First-principles data

[r²SCAN] tetragonal CsFrAt2 in P4/mmm, under biaxial strain of +1.6% in the (001) plane: lowest optical phonon frequency at Γ (imaginary shown as negative) = 27.19 cm^-1, average high-frequency dielectric constant = 3.393, static refractive index n(0) averaged over directions = 1.842, ne − no = -0.001
[PBEsol] rhombohedral InGaZnO4 (indium gallium zinc oxide) in R3m, [1-100] axis strained uniaxially by +1.5%: lowest optical phonon frequency at Γ (imaginary shown as negative) = 86.42 cm^-1
[r²SCAN] rhombohedral In2MgSiO6 in R3: lowest optical phonon frequency at Γ (imaginary shown as negative) = 147.4 cm^-1, average high-frequency dielectric constant = 3.821, static refractive index n(0) averaged over directions = 1.955, ne − no = -0.062
[HSE06] chalcopyrite zinc tin diarsenide, uniaxially strained by -2.4% along [001], zero transverse strain: lowest optical phonon frequency at Γ (imaginary shown as negative) = 63.64 cm^-1
[r²SCAN] rhombohedral GaN (gallium mononitride) in R3m, at a pressure of 2.5 GPa: lowest optical phonon frequency at Γ (imaginary shown as negative) = 90.08 cm^-1, average high-frequency dielectric constant = 5.422, static refractive index n(0) averaged over directions = 2.329, ne − no = 0.015 [experiment: GaN (P63mc) at ambient pressure: electronic permittivity = 5.47 (from refractive index squared); GaN (wurtzite, P63mc) at ambient pressure: refractive index = 2.4 (at 555 nm, 300 K)]
[MACE-MPA-0 (machine-learned potential)] GaAl3P3Sb in P3m1: lowest optical phonon frequency at Γ (imaginary shown as negative) = 57.00 cm^-1
[r2SCAN+D3(BJ)-ATM] RbCa2TaO5 in Immm: lowest optical phonon frequency at Γ (imaginary shown as negative) = 97.40 cm^-1, average high-frequency dielectric constant = 3.748, static refractive index n(0) averaged over directions = 1.936
[r²SCAN] trigonal Cu3RbTeSe in P3m1: lowest optical phonon frequency at Γ (imaginary shown as negative) = 54.70 cm^-1
[HSE06] tetragonal NiRuHfSi2 in I-4m2: lowest optical phonon frequency at Γ (imaginary shown as negative) = 117.4 cm^-1
[PBEsol] orthorhombic MgSbS in Pmn21: lowest optical phonon frequency at Γ (imaginary shown as negative) = 41.34 cm^-1
[r²SCAN] CsRbLi2S2 in P4mm: lowest optical phonon frequency at Γ (imaginary shown as negative) = 65.41 cm^-1
[MACE-MPA-0 (machine-learned potential)] Pb5S2Se3 in I4/mmm: lowest optical phonon frequency at Γ (imaginary shown as negative) = -46.03 cm^-1
[HSEsol] B1 zirconium(IV) carbide, [111] axis strained uniaxially by +1%: lowest optical phonon frequency at Γ (imaginary shown as negative) = 412.1 cm^-1
[MACE-MPA-0 (machine-learned potential)] trigonal HgCd3S2Te2 in P3m1, [0001] axis strained uniaxially by -1%: lowest optical phonon frequency at Γ (imaginary shown as negative) = 22.52 cm^-1
[HSE06] ScCuS2 in R-3m: lowest optical phonon frequency at Γ (imaginary shown as negative) = 79.58 cm^-1
[PBEsol] Mg2NiN2 in C2/m: lowest optical phonon frequency at Γ (imaginary shown as negative) = 138.4 cm^-1
[PET-OMAD-S (machine-learned potential)] orthorhombic SnIn3 in Pmmn (remark: doubtful: it relaxed to a cell whose proportions differ from the given one's by over 8%): lowest optical phonon frequency at Γ (imaginary shown as negative) = 25.40 cm^-1
[HSE06] tetragonal LuGeS in P4/nmm: lowest optical phonon frequency at Γ (imaginary shown as negative) = -59.72 cm^-1
[PBEsol] Sr2CoAuP in P4/mmm: lowest optical phonon frequency at Γ (imaginary shown as negative) = -49.53 cm^-1
[rVV10] C2H3AgClN in P21/m, at 6 GPa: lowest optical phonon frequency at Γ (imaginary shown as negative) = 40.16 cm^-1
[PET-OMat-S (machine-learned potential)] hexagonal Sn2Cu2Ag in P-6m2: lowest optical phonon frequency at Γ (imaginary shown as negative) = -42.52 cm^-1
[PBEsol] rhombohedral Cd3Mg2SSe4 in R3m, under biaxial strain of +1.5% in the (0001) plane: lowest optical phonon frequency at Γ (imaginary shown as negative) = 25.66 cm^-1
[PBEsol] rhombohedral Ga2NP in R3m, under biaxial strain of +3% in the (0001) plane: lowest optical phonon frequency at Γ (imaginary shown as negative) = 66.62 cm^-1
[HSE12s] trigonal Cd2Cu2MgSr in P-3m1: lowest optical phonon frequency at Γ (imaginary shown as negative) = 58.37 cm^-1